Calculated properties

When a sheet of SnSe (-2% biaxial strain in its plane) is calculated with HSE03 (remark: doubtful: the k-points may have missed a band edge, or a crossing of bands), the ionization potential is 4.09 eV.

We ran LDA on a two-dimensional crystal of MoS$_{2}$ and found that its ionization potential is 6.17 eV.

When a two-dimensional crystal of AlN is calculated with HSE06, the ionization potential is 6.05 eV.

When a two-dimensional crystal of InBi$_{2}$SbSe$_{6}$ is calculated with PBE+D4 (remark: doubtful), the ionization potential is 5.61 eV.

We ran MS2 on a two-dimensional crystal of Ge$_{4}$Te$_{3}$S and found that its ionization potential is 4.40 eV.

We ran PBE on a two-dimensional crystal of AuBr (+2% biaxial strain in its plane) and found that its ionization potential is 5.42 eV.

We ran PBE on a sheet of PbO2 and found that its ionization potential is 8.10 eV.

We ran PBEsol+D3 on a two-dimensional crystal of GaSe (+2.25% biaxial strain in its plane) and found that its ionization potential is 5.78 eV.